DFT results

## KB₃S₅ (space group P1, triclinic)
HSE06+BSE results
E_b^exc of the direct-exciton ground state: 0.979 eV
photon energy of the first optically allowed exciton resonance: 2.914 eV
refractive index at λ = 589 nm from the Bethe–Salpeter equation: 2.317

## C28H12F4N4O2S2 (space group P-1), at 1 GPa
r2SCAN+D3(BJ)-ATM results
remark: doubtful
m_h* (harmonic average over directions): 1.295 m0

## Pt₅CuP (space group P4/mmm, tetragonal)
PET-OMat-S (machine-learned potential) results
average volume per atom: 15 A^3/atom

## rock-salt InAs
HSEsol results
density of states within about 0.2 eV of the Fermi energy: 0.471 states/eV per atom
Fermi-surface average of v_F: 9.192 10⁵ m/s
G_H: 33.19 GPa
Young's modulus (Voigt–Reuss–Hill average): 87.38 GPa
C12: 37.12 GPa
C44: 20.85 GPa
measured: InAs (F-43m): shear modulus = 28 GPa, Young's modulus = 74 GPa